First-principles data

Crystal & Symmetry & Method & Remark & Formation energy [eV/atom] \\
\hline
TaNb$_2$N$_3$ & P6$_3$mc, hexagonal & MS1 & doubtful: it includes the strain energy of another functional's geometry & -0.71 \\